Rh3Zn in Pmmm
functional: PBEsol+DMFT
theoretical electronic band gap: 0.00 eV

vanadium(IV) selenide in R3m, under 2 GPa
functional: MGGAC
theoretical electronic band gap: 0.15 eV

ordered In0.5Al0.5 in C2/m
functional: DFT-PBEsol
theoretical electronic band gap: 0.00 eV

CdIn4Sb4Se in R3m
functional: SevenNet-l3i5 (machine-learned potential)
Hill shear modulus: 12.30 GPa
Hill-averaged Young's modulus: 33.36 GPa
C11: 56.52 GPa
C12: 30.66 GPa
C13: 28.35 GPa
C33: 60.05 GPa

ordered CdS0.75Te0.25 in Cm
functional: DFT-PBEsol
lowest ω_opt(Γ) (< 0 if imaginary): 29.29 cm-1

CdGaAsS in R3m, biaxial ε_∥ = -2%, (0001) plane
functional: DFT (LDA)
theoretical minimum direct band gap: 0.557 eV

GaAl4N5 in R3m, at 4 GPa
functional: DFT-r2SCAN
unit-cell edge length a: 3.088 Å
lattice parameter c: 37.84 Å
ρ_calc: 3.947 g/cm³
nearest-neighbor distance averaged over all atoms: 1.882 Å
shortest Ga nearest-neighbour distance: 1.914 Å
distance from Ga to its farthest first-shell neighbor: 1.947 Å

Be2Zn3S4Se in I-4m2
functional: DFT-r2SCAN
low-frequency dielectric constant: 8.2

Ti2Hf3WC3 in P3m1
functional: SOGGA
theoretical electronic band gap: 0.00 eV

HgZnCdSe3 in Cc, -2% uniaxial strain along [010]
functional: DFT-HSE06
theoretical minimum direct band gap: 1.086 eV
ΔE vs. the undeformed cell: 1.936 meV/atom
σ_uniaxial (tensile > 0): -1.145 GPa

BaPtPb3 in I4mm
functional: DFT (LDA)
cell volume per atom: 28.2 Å³ per atom

Sr2TeI2 in P-3m1, -1% biaxial strain in the (0001) plane
functional: vdW-DF-cx
cell volume per atom: 40.8 Å³ per atom

NaAgC2 in P4/mmm
functional: optB86b-vdW
hole effective mass (harmonic mean over directions): 0.893 m0
Hill shear modulus: 20.06 GPa
Hill-averaged Young's modulus: 51.90 GPa
C11: 44.10 GPa
C12: 14.38 GPa

aluminium monotelluride in Fm-3m, +0.75% uniaxial deformation along [001]
functional: vdW-DF-C09
remark: without LO-TO splitting
maximum zone-center phonon frequency (no LO-TO splitting): 150 cm-1

CdY2Ag in P4/mmm, +2.4% biaxial strain parallel to (001), zero out-of-plane strain
functional: MACE-MPA-0 (machine-learned potential)
lowest ω_opt(Γ) (< 0 if imaginary): 71.20 cm-1

YTlSe2 in R-3m
functional: DFT-PBEsol
lowest ω_opt(Γ) (< 0 if imaginary): 47.21 cm-1
direction-averaged optical dielectric constant: 8.646
long-wavelength refractive index n_∞ averaged over polarisation directions: 2.941
extraordinary minus ordinary refractive index: 0.145

CuInSiS4 in I-4
functional: DFT-r2SCAN
cell volume per atom: 21.8 Å³ per atom

MgSc2Ru in P4/mmm
functional: vdW-DF3-opt2
electronic density of states near the Fermi level (within about 0.2 eV): 0.566 states/eV per atom
mean Fermi velocity ⟨v_F⟩: 3.373 10⁵ m/s

As3SbSe2Te4 in R3m
functional: r2SCAN+D3(BJ)
lowest ω_opt(Γ) (< 0 if imaginary): -55.91 cm-1

Li2H4O2BrI in Pmm2, +1% uniaxial deformation along [001]
functional: DFT-r2SCAN
remark: without LO-TO splitting
maximum zone-center phonon frequency (no LO-TO splitting): 3608 cm-1

NbSi4GeC4 in Cm
functional: DFT-r2SCAN
E_f: 0.08 eV atom⁻¹

Sr2TlTaO6 in Fm-3m
functional: AM05
cell volume per atom: 14.4 Å³ per atom

PtAgGa6 in P-6m2
functional: HSE12s+SOC
cell volume per atom: 17.6 Å³ per atom

Y2RhAgAl4 in Amm2
functional: MS2
electronic density of states near the Fermi level (within about 0.2 eV): 0.457 states/eV per atom

NaLi2Sb in Amm2
functional: DFT-HSE06
cell volume per atom: 30.3 Å³ per atom

Cd2Hg4STe5 in P3m1, uniaxial strain ∥ [1-100]: +1.5%, transverse dimensions constant
functional: DFT-HSE06
theoretical electronic band gap: 0.00 eV

BaZnGe in P4/nmm
functional: r2SCAN+SOC
electronic density of states near the Fermi level (within about 0.4 eV): 0.181 states/eV per atom

RbMgP in P4/nmm
functional: SCAN+rVV10
E_f: -0.79 eV atom⁻¹

TiVC in Pmn2_1
functional: r2SCAN+SOC
cell volume per atom: 12.0 Å³ per atom

HfAg in Pmma
functional: PET-OMAD-S (machine-learned potential)
Hill shear modulus: 27.87 GPa
Hill-averaged Young's modulus: 77.63 GPa
VRH Poisson's ratio: 0.393
longitudinal sound velocity v_l (polycrystalline): 3.529 km s⁻¹
v_t (polycrystal): 1.483 km s⁻¹
θ_D from elastic constants: 187.9 K

YTlGeI6 in P312
functional: DFT-PBEsol
cell volume per atom: 41.3 Å³ per atom

Hg4S2SeTe in C2/m
functional: PET-OMat-S (machine-learned potential)
remark: without LO-TO splitting
maximum zone-center phonon frequency (no LO-TO splitting): 171 cm-1